Calculated properties

## the reaction SiH3N(CH3)2* → N(CH3)2* + SiH3* on Mo(110)
harmonic transition-state theory on rev-vdW-DF2 results
remark: this method missed its lab check on barriers; it probably has a faster way to split
log10 of the forward rate constant in s⁻¹ at 200 °C: 9.0
log10 of the forward rate constant in s⁻¹ at 300 °C: 9.8
log10 of the forward rate constant in s⁻¹ at 400 °C: 10.4
log10 kb (s⁻¹ per site, unit coverages) at 300 °C: 6.4
log10 of the reactive uptake coefficient per gas-surface collision at T = 300 °C: 0.0

## the reaction Al(CH3CH(CH2)CH3)3Cl* + TiCl3* → Al(CH3CH(CH2)CH3)2Cl* + Ti(CH3CH(CH2)CH3)Cl3* on Al-terminated Al3Ti(110)
harmonic transition-state theory on rev-vdW-DF2 results
remark: this method missed its lab check on barriers; only an estimate, as no saddle converged
base-10 logarithm of the per-site forward rate constant in s⁻¹ at 200 °C and unit coverages: 3.9
base-10 logarithm of the per-site forward rate constant in s⁻¹ at 300 °C and unit coverages: 5.3
base-10 logarithm of the per-site forward rate constant in s⁻¹ at 400 °C and unit coverages: 6.2
log10 kb (s⁻¹ per site, unit coverages) at 300 °C: 0.9